Formula  Space group  Case  Method  E$_{vac}$ − E$_F$ [eV]
Ga$_2$AgPt$_3$(110) surface  P4/mmm  t$_{film}$ = 4.0 Å  r2SCAN  4.72